Simulation summary

V₅Mn₄Fe [P4/mmm, #123] by r²SCAN (remark: may be wrong, to judge by measurements) → mean spins with what they induce (Fe) 2.45 μB